First-principles data

Calculations on the Mn_{Ti} defect in TiNi2ZnAl4 (space group C2/m, monoclinic) (1 in every 4 substituted) with optB88-vdW yield an average DOS within approximately ±0.4 eV of the Fermi level of 0.406 states/eV per atom, a spin polarization near the Fermi level of 7.20 %, a net spin magnetisation per cell of 1.154 μ_B and a largest local spin magnetic moment μ_spin of 1.920 μ_B.
With r2SCAN+rVV10, we obtain for the Ta_{V} defect (6-fold site) in HfNbV2O8 (space group Cm, monoclinic) (1 in every 6 substituted) an average DOS within approximately ±0.4 eV of the Fermi level of 0.084 states/eV per atom, a spin polarization near the Fermi level of 98.14 %, a net spin magnetisation per cell of 9 μ_B and a largest local spin magnetic moment μ_spin of 1.658 μ_B.
With r2SCAN, we obtain for a vanadium-for-niobium substitution in TaNb2Mo3 (space group P4/mmm, tetragonal) (1 in every 8 substituted) a substitution energy E_sub of 0.25 eV.
Calculations on SrHN (space group Pnma, orthorhombic) with PET-MAD-S 1.6 (machine-learned potential) yield a V/N of 13.8 Å³ per atom.
With r2SCAN+SOC, we obtain for the (110) surface of Ta2VMo3 (space group P4/mmm) (8.9 Å film) an average DOS within approximately ±0.2 eV of the Fermi level of 0.846 states/eV per atom.
With HSE06, we obtain for the (100) surface of Pb3Sn2Se5 (space group Immm, orthorhombic) (8.5 Å thick film) an E_surf of 0.19 J/m^2.
Calculations on a sheet of Sr2CaI6 (space group C2/m) (2 layers) with HSE06+D3 yield a CBM depth below vacuum of 2.41 eV.
With HSE06, we obtain for perovskite CaNbO3 (remark: doubtful: it includes the strain energy of another functional's geometry) a formation energy of -2.84 eV per atom.
Calculations on Hf6InGaN (space group F-43m) with r2SCAN yield an incompressibility of 139 GPa.
Calculations on a vanadium-for-chromium substitution in TiCr2Pt9 (space group P4/mmm, tetragonal) (1 in every 8 substituted) with PBEsol yield a unit cell dimension a of 3.878 Å, a length of lattice vector c of 11.63 Å, an avg. dopant–NN distance (12 neighbors) of 2.728 Å and a relative change in volume per atom of 0.056 %.
With r2SCAN, we obtain for the Ga_{Al} defect in NbNi2Al (space group P6_3/mmc, hexagonal) (1 in every 8 substituted) an average DOS within approximately ±0.4 eV of the Fermi level of 0.529 states/eV per atom.
With r2SCAN, we obtain for Mg4Ag3Sn (space group R-3m, rhombohedral) an average DOS within approximately ±0.4 eV of the Fermi level of 0.259 states/eV per atom.